Computed values

1. TiSi$_{2}$O$_{6}$ (space group Pbcn), ion: Cu, by: interstitial, directions: 1: a search for hops corrected in HSE06 (with a learned potential, which alone relaxed some or all structures) HSE06 migration barrier of interstitial Cu along the lowest-energy path 1.71 eV
2. YNbMoAl$_{4}$ (space group I-4m2): r2SCAN E$_{f}$ -0.45 eV per atom
3. ScMg$_{5}$ (space group Cmmm), interstitial hydrogen atom (H$_\text{i}$): r2SCAN (remark: in a cell of 12 atoms) interstitial hydrogen binding energy 0.65 eV, lattice volume expansion due to a single hydrogen interstitial 2.8 Å3
4. Os2Al2Si (space group I4mm): r2SCAN volume per atom 13.3 Å³ per atom
5. Ti$_{2}$Ga$_{2}$N (space group P-3m1): r2SCAN calculated band gap E$_{g}$ 0.00 eV
6. Fe9Zn (space group Cmmm): r2SCAN ρ 7.91 g/cm³, ΔE vs. competing phases 5 meV/atom, cohesive energy E$_{c}$ 4.35 eV per atom, total density of states (TDOS) at E$_{F}$ 0.64 per eV per atom
7. Hg$_{4}$Hf$_{5}$N$_{4}$(0001) (space group P6$_{3}$/mmc): r2SCAN γ$_{surf}$ 0.48 J/m^2
8. RbSc$_{2}$HfTi$_{2}$N$_{6}$(0001) (space group P-3m1): r2SCAN work function φ 2.52 eV
9. Rb$_{3}$Rh$_{2}$I$_{9}$ (space group P6$_{3}$/m): HSE06 calculated band gap E$_{g}$ 1.67 eV
10. AgZn2AlTe4 (space group Pmn21): r2SCAN E$_{f}$ -0.49 eV per atom
11. Cs$_{4}$AsCl$_{3}$(10-2) (space group P2$_{1}$): r2SCAN+rVV10 γ$_{surf}$ 0.20 J/m^2
12. Zr$_{4}$TiAgIn$_{2}$ (space group I4/mcm): r2SCAN bulk modulus B$_{0}$ 105 GPa
13. K$_{7}$AgCrV$_{8}$Te$_{7}$O$_{48}$(01-11) (space group P3), spin-paired calculation: r2SCAN γ$_{surf}$ 0.36 J/m^2
14. CuCo$_{2}$IrTe$_{6}$ (space group P-31m): r2SCAN calculated band gap E$_{g}$ 0.00 eV
15. PbTa$_{7}$O$_{19}$ (space group P2): HSE06 calculated direct band gap 2.16 eV
16. B$_{3}$AsP$_{2}$ (space group Cmc2$_{1}$): HSE06+D3 calculated direct band gap 1.66 eV, ρ 3.95 g/cm³
17. Ni$_{3}$Ga$_{2}$Ge (space group P-6m2), interstitial carbon atom (C$_\text{i}$): r2SCAN interstitial carbon binding energy -3.24 eV, lattice volume expansion due to a single carbon interstitial 4.3 Å3, M$_{tot}$(host cell + one C atom) − M$_{tot}$(host cell) 0.00 μB
18. Mg3Co2 (space group P4132), (211) surface: r2SCAN γ$_{surf}$ 1.20 J/m^2
19. Al38VN39 (space group P31m), (0001) surface: r2SCAN γ$_{surf}$ 2.29 J/m^2
20. Ba$_{3}$Nb$_{5}$O$_{15}$ (space group P4/mbm): r2SCAN E$_{f}$ -3.12 eV per atom
21. RhTl(110) (space group Pm-3m): RPBE RPBE adsorption energy of OH 0.72 eV
22. W2CoGa (space group P4/nmm): r2SCAN E$_{f}$ 0.06 eV per atom
23. CaRh$_{3}$Be$_{2}$ (space group P6/mmm): r2SCAN calculated band gap E$_{g}$ 0.00 eV
24. Ga$_{2}$Si$_{2}$O$_{7}$(100) (space group C2/c): r2SCAN γ$_{surf}$ 0.87 J/m^2